Task: estimate the r2SCAN+U result for NaCu$_2$AcF$_8$ (space group I422).
Answer: closest Cu–F contact distance 1.89 angstrom, closest Na–F contact distance 2.45 angstrom and closest Ac–F contact distance 2.50 angstrom

Q: What does r2SCAN meta-GGA give for Ta6W5Al (space group Immm)?
A: The ρλ along the worst axis is 13.5 ×10⁻¹⁶ Ω m².

Task: estimate the r2SCAN+rVV10 shifted to the HSE06 gap result for Sn$_2$Te$_5$ (space group C2/m).
Answer: 589 nm refractive index along an indicatrix axis inclined at 11° to a 4.47, n (E ∥ b, λ = 589 nm) 5.30 and index of refraction at 589 nm for light polarized 24° from the c-axis 4.02

Task: estimate the r2SCAN meta-GGA result for Y$_2$Pt$_4$Zn$_3$Ga (space group P$\bar{4}$m2).
Answer: bulk modulus K 135 GPa

Task: estimate the r2SCAN+rVV10 result for lithium chlorite (space group P4$_2$/ncm).
Answer: ⟨q$_{Bader}$⟩(Li) 0.90 e, ⟨q$_{Bader}$⟩(Cl) 0.99 e and ⟨q$_{Bader}$⟩(O) -0.94 e

Task: estimate the r2SCAN meta-GGA result for TiIrGe (space group P$\bar{6}$2c).
Answer: unsigned quadrupole coupling constant (QCC) of Ge 19.8 MHz and highest nuclear quadrupole resonance frequency of germanium 3.12 MHz

Q: What does r2SCAN meta-GGA give for NiRh$_2$Te$_4$ (space group C2/m)?
A: The elastic modulus c$_{44}$ is 49.0 GPa, the elastic modulus c$_{55}$ is 41.7 GPa, the elastic modulus c$_{66}$ is 29.1 GPa, the elastic modulus c$_{15}$ is -16.0 GPa, the elastic modulus c$_{25}$ is 4.8 GPa and the elastic modulus c$_{35}$ is -2.4 GPa.

Q: What does r2SCAN+rVV10 give for NbSe5 (space group Cmcm)?
A: The density is 5.42 g/cc.

Task: estimate the r2SCAN+rVV10 result for C$_4$H$_6$CuO$_6$ (space group P2$_1$/c).
Answer: magnetic moment per atom 0.06 μ_B/atom

Q: What does r2SCAN shifted to the HSE06 gap give for Rb2PdCl2F4 (space group I4/mmm)?
A: The refractive index in the long-wavelength limit is 1.81, the optical permittivity ε$_{opt}$ is 3.29, the index of refraction at 589 nm is 1.90, the optical birefringence (λ → ∞) is 0.333, the birefringence at 589 nm is 0.442 and the V$_d$ is 12.

Q: What does r2SCAN meta-GGA give for Sr$_3$Ga$_4$Ge$_2$ (space group C2/m)?
A: The 4p-projected electron count per Ge site in the occupied bands is 3.3 and the occupied Ge 4p band center relative to the Fermi level is -2.85 eV.

Task: estimate the r2SCAN meta-GGA result for ScFeSi$_2$ (space group Cmce).
Answer: volume dependence of the magnetic moment, ∂ln m/∂ln V 2.51 and inverse volume compressibility 136 GPa

Task: estimate the r2SCAN meta-GGA result for ScZr$_2$Au (space group P4mm).
Answer: closest Sc–Au contact distance 2.89 angstrom, closest Zr–Au contact distance 3.01 angstrom and shortest Zr–Zr distance 3.16 angstrom

Q: What does r2SCAN meta-GGA give for Ba$_2$Au$_3$GaSn$_4$ (space group P$\bar{4}$m2)?
A: The closest Au–Sn contact distance is 2.74 angstrom, the closest Ga–Sn contact distance is 2.81 angstrom and the closest Ba–Sn contact distance is 3.66 angstrom.

Q: What does r2SCAN + SOC give for platinum diarsenide (space group Pa$\bar{3}$)?
A: The valence-band spin-splitting energy is 0.00 meV, the linear-in-k valence-band spin-splitting parameter is 0.00 eV Å, the spin splitting Δ$_{CB}$ is 0.00 meV and the spin-splitting strength α in the conduction band is 0.00 eV Å.

Q: What does r2SCAN meta-GGA give for Pd$_8$Zn$_2$Si (space group Immm)?
A: The Fermi-level density of states is 0.31 per eV per atom.